Computed values

r2SCAN, intrinsic part, bands filled at 300 K gives As2Au2CaSr (Pnnm) a spin Hall conductivity (r2SCAN) of 125 ħ/e S/cm and an unconventional spin Hall conductivity (r²SCAN, spin polarisation along the spin flow) of 171 ħ/e S/cm.